Task: estimate the RPA+rSE@PBEsol//r²SCAN+rVV10 result for HfCl4 on Si(110) whose top Si atoms each carry one H (coverage 0.80 per nm², intact) (remark: not checked against measurements).
Answer: adsorption energy E_ads (negative = exothermic) -0.38 eV

Q: What does rev-vdW-DF2 give for CF3 adsorbed on the clean Cu(111) surface (coverage 1.14 per nm², intact) (remark: the same calculation in r2SCAN+rVV10 missed its lab check)?
A: The adsorption energy E_ads (negative = exothermic) is -1.61 eV.

Task: estimate the rev-vdW-DF2//r²SCAN+rVV10 result for CHF3 adsorbed on amorphous SiO2 with 4.1 OH per nm² (coverage 0.69 per nm², intact) (remark: the same calculation in r2SCAN+rVV10 missed its lab check; one small patch, and a learned potential made the glass; the surface is metastable, as it has a lower form).
Answer: adsorption energy E_ads (negative = exothermic) -0.35 eV

Task: estimate the RPBE//rev-vdW-DF2 result for Al(CH3)Cl2 adsorbed on Rh(111) (remark: the same calculation in rev-vdW-DF2 missed its lab check).
Answer: E_ads (negative if bound) -0.84 eV and energy of formation from Al(s), CH4(g), HCl(g) and H2(g) -2.26 eV

Task: estimate the HSE06-D3//r²SCAN+rVV10 result for Ru(EtCp)2 adsorbed on amorphous Al2O3 with 7.2 OH per nm² (coverage 0.45 per nm², intact) (remark: not checked against measurements; one small patch, and a learned potential made the glass; the surface is metastable, as it has a lower form).
Answer: adsorption energy E_ads (negative = exothermic) -1.18 eV

Task: estimate the rev-vdW-DF2//r²SCAN+rVV10 result for hexafluorobutadiene adsorbed on fluorinated wurtzite ZnO(10-10), with 11.9 F per nm² (coverage 0.75 per nm², intact) (remark: not checked against measurements; the surface is metastable, as it has a lower form; a bond of the surface opens).
Answer: adsorption energy E_ads (negative = exothermic) -0.43 eV

Task: estimate the r²SCAN+rVV10//rev-vdW-DF2 result for C2H6 on the Si/Ti-terminated C54 TiSi2(131) surface (a < b < c setting) (remark: the same calculation in rev-vdW-DF2 missed its lab check).
Answer: E_ads (negative if bound) -0.65 eV and formation energy referenced to gas-phase CH4 and H2 0.15 eV

Task: estimate the ωB97M-V//r²SCAN+rVV10 result for SiH3(NMe2) adsorbed on fluorinated bixbyite Y2O3(111), with 3.1 bridging F per nm² (coverage 0.52 per nm², intact) (remark: not checked against measurements).
Answer: adsorption energy E_ads (negative = exothermic) -1.50 eV

Q: What does RPBE-D3//r²SCAN+rVV10 give for HfCl4/Ge(111)-(2×2) adatom/rest-atom reconstruction (bare) (coverage 0.60 per nm², intact) (remark: the same calculation in r2SCAN+rVV10 missed its lab check)?
A: The adsorption energy E_ads (negative = exothermic) is -0.86 eV.

Q: What does r²SCAN+rVV10 give for WF6 adsorbed on bare Ir(111) (coverage 0.98 per nm², intact) (remark: this method missed its lab check)?
A: The adsorption energy E_ads (negative = exothermic) is -0.45 eV.

Task: estimate the r²SCAN+rVV10//rev-vdW-DF2 result for adsorbed C2H2 on Al/Ir-terminated IrAl(110) (remark: the same calculation in rev-vdW-DF2 missed its lab check).
Answer: E_ads (negative if bound) -3.10 eV and formation energy referenced to gas-phase CH4 and H2 1.81 eV

Task: estimate the optB88-vdW//rev-vdW-DF2 result for SiCl4 adsorbed on Si-terminated tetragonal MoSi2(112) precovered with 3.2 CH per nm² (1.24 nm² cell) (remark: the same calculation in rev-vdW-DF2 missed its lab check on clean surfaces).
Answer: E_ads (negative if bound) -0.59 eV and coverage-induced change in adsorption energy from the clean surface (positive if weaker) -0.07 eV